Computed values

## HfZr3 (Pmm2, orthorhombic)
r²SCAN results
dip position in the reflection spectrum: 740 nm
reflectivity at the bottom of the spectral dip: 59 %

## BaVOF4 (Fdd2, orthorhombic)
r²SCAN with spin–orbit coupling results
spin magnetisation: 0.12 T

## La2Ni4ZnAs3 (P-4m2, tetragonal)
r²SCAN results
n(La 5d) per atom summed over filled states: 2.4
DOS-weighted average of E − E_F over occupied La 5d states: -2.92 eV
n(La 4f) per atom summed over filled states: 0.2
DOS-weighted average of E − E_F over occupied La 4f states: -1.99 eV
n(Ni 3d) per atom summed over filled states: 8.9
DOS-weighted average of E − E_F over occupied Ni 3d states: -1.91 eV

## κ-Zr9Mo4B
r²SCAN results
mean ε2 over 800–2500 nm (interband only, no Drude term): 54

## BaSrIn (I4mm)
r²SCAN results
N(E_F): 0.58 per eV per atom

## Zr6FeRu5 (Immm, orthorhombic)
r²SCAN results
44 component of the elastic stiffness tensor in Voigt notation: 62.8 GPa
55 component of the elastic stiffness tensor in Voigt notation: 111 GPa
66 component of the elastic stiffness tensor in Voigt notation: 63.0 GPa

## CsCuCrTeSe2 (P21/m)
HSE06 results
calculated energy gap: 0.00 eV

## TiMo4Al (C2/m, monoclinic)
r²SCAN results
reflectance (λ = 450 nm): 57 %
reflectance (λ = 550 nm): 56 %
reflectance (λ = 633 nm): 57 %
reflectance (λ = 650 nm): 57 %

## Mg3ZnIn3 (Cmmm)
r²SCAN results
N(E_F): 0.38 per eV per atom

## Mg2Ru2SnGe (P4mm, tetragonal)
r²SCAN results
EFG V_zz (Ru): 5.24 ×10²¹ V/m²
asymmetry parameter η of the Ru EFG tensor: 0.00
Ru NQCC (absolute value): 58.3 MHz
Ru NQR frequency ν_NQR (highest line): 17.5 MHz
EFG V_zz (Sn): -8.58 ×10²¹ V/m²
asymmetry parameter η of the Sn EFG tensor: 0.00

## CaB4S7 (Pmn21, orthorhombic)
r²SCAN results
mean atomic volume: 15.8 Å³/atom

## NpVI6 (P-31m)
r²SCAN+U+rVV10 results
formation energy: -0.99 eV atom⁻¹

## Zr3Sn (Cmcm)
r²SCAN results
incompressibility: 104 GPa

## Ba2HgThS5 (Cmc21, orthorhombic)
r²SCAN+rVV10 results
formation energy: -1.96 eV atom⁻¹

## CdThV2O8 (I-4m2, tetragonal)
r²SCAN results
energy separation ΔE to the next valence band: 0.07 eV

## K2BaBe2F8 (R-3m, rhombohedral)
r²SCAN results
mean atomic volume: 13.8 Å³/atom

## Sr3W2O9 (C2/c)
r²SCAN shifted to the HSE06 gap results
long-wavelength index of refraction: 2.11
high-frequency relative permittivity: 4.43
RI at 589 nm: 2.16
optical anisotropy Δn in the long-wavelength limit: 0.104
birefringence at 589 nm: 0.113
constringence: 27

## CaMgNi (P-62m, hexagonal)
r²SCAN results
avg. Bader charge (Ca): 1.26 e
avg. Bader charge (Mg): 1.19 e
avg. Bader charge (Ni): -2.45 e

## La2ScZrO (P4/mmm, tetragonal)
r²SCAN results
Sc NQCC (absolute value): 43.8 MHz
Sc NQR frequency ν_NQR (highest line): 9.39 MHz
EFG V_zz (Zr): 5.53 ×10²¹ V/m²
asymmetry parameter η of the Zr EFG tensor: 0.00
Zr NQCC (absolute value): 23.5 MHz
Zr NQR frequency ν_NQR (highest line): 7.06 MHz

## Sb3O7 (Imma, orthorhombic)
r²SCAN results
crystal density: 5.82 g/cc

## Ca5PbBr12 (C2/m, monoclinic)
r²SCAN with spin–orbit coupling results
band gap E_g including spin-orbit coupling (r2SCAN): 3.62 eV

## Zr3RhPt2In2Al (Amm2, orthorhombic)
r²SCAN results
reflectance (λ = 450 nm): 49 %
reflectance (λ = 550 nm): 54 %
reflectance (λ = 633 nm): 53 %
reflectance (λ = 650 nm): 53 %

## Sc11Ni4Ga9 (Cmmm)
r²SCAN results
n(Sc 3d) per atom summed over filled states: 1.9
DOS-weighted average of E − E_F over occupied Sc 3d states: -1.99 eV
n(Ni 3d) per atom summed over filled states: 8.8
DOS-weighted average of E − E_F over occupied Ni 3d states: -2.34 eV
n(Ga 4s) per atom summed over filled states: 1.2
DOS-weighted average of E − E_F over occupied Ga 4s states: -6.68 eV

## RbLuSiS4 (Pnma, orthorhombic)
r²SCAN+rVV10 results
m*_h,b: 0.46 m₀
hole effective mass along c: 7.3 m₀
m*_h,a: 28 m₀